{"formula": "gaseous SiMe3(CH2tBu)", "case": "name: trimethyl(neopentyl)silane", "xc": "binary-encounter-Bethe (BEB) theory on G0W0 levels//ωB97X-D3(BJ)", "remark": "not checked against measurements", "total electron ionization cross section at 12 eV [Å²]": 0.651, "total electron ionization cross section at 15 eV [Å²]": 3.43, "total electron ionization cross section at 20 eV [Å²]": 10.2, "total electron ionization cross section at 30 eV [Å²]": 19.7, "total electron ionization cross section at 50 eV [Å²]": 26.9, "total electron ionization cross section at 70 eV [Å²]": 28.1}